DFT results

VW4Mo3 (Immm); DFT-r2SCAN; stiffness matrix element C11 460 GPa; stiffness matrix element C12 223 GPa; stiffness matrix element C13 179 GPa; stiffness matrix element C22 458 GPa; stiffness matrix element C23 178 GPa; stiffness matrix element C33 511 GPa
Sc3Pt4Zn (P4/mmm); DFT-r2SCAN; imaginary part of the interband dielectric function at 3 eV 9.7; imaginary part of the interband dielectric function at 5 eV 13
BaGdAuSe2S (Cmcm); r2SCAN+rVV10; effective hole mass parallel to a 0.29 m_0; b-axis hole mass mh,b 1.0 m_0; mh* along c 1.3 m_0
Ni3Al2B2 (Cmmm); DFT-r2SCAN; λ at the reflectance dip 620 nm; reflectivity at the dip wavelength 40 %
AgSbTe (C2/m); r2SCAN+rVV10; bulk modulus B 36 GPa
Pd2Pt3Cu2 (C2/m); DFT-r2SCAN; DOS at the Fermi level (SOC included) 0.95 per eV per atom
Mg13Ag3 (P-6m2); DFT-r2SCAN; n(Ag 4d) per atom summed over filled states 9.9; occupied Ag 4d band center relative to the Fermi level -5.23 eV
NiPd2Pt (P4/mmm); DFT-r2SCAN; Ni magnetic moment 1.11 Bohr magnetons; Pd magnetic moment 0.34 Bohr magnetons; Pt magnetic moment 0.19 Bohr magnetons
Y2Ni3Ge2 (C2/m); DFT-r2SCAN; D(EF) 0.53 per eV per atom
KCuPdSe5 (P21/m); DFT-r2SCAN; hull distance 0.0 meV/atom; atomization energy per atom 3.18 eV per atom; mass density 5.03 g/cm^3
α-cesium hydrogen fluoride (I4/mcm); DFT-r2SCAN; B/G ratio 3.04; compressional wave velocity 2.91 km s⁻¹; vt 1.39 km s⁻¹; average sound velocity 1.57 km s⁻¹; Debye temperature 177 K; minimum lattice contribution to the thermal conductivity 0.46 W/m-K
NbFe4Al (F-43m); DFT-HSE06; calculated VBM–CBM gap 0.00 eV